Computed values

Task: estimate the PET-OMat-S (machine-learned potential) result for tetragonal FeNiPd2P2 (P-4m2).
Answer: volume per atom 12.8 Å^3/atom